ferroelectric orthorhombic HfO2, Na_Hf center; DD-RSH-CAM; displacement of the Na atom from the lattice site (charge +1): 0.32 Å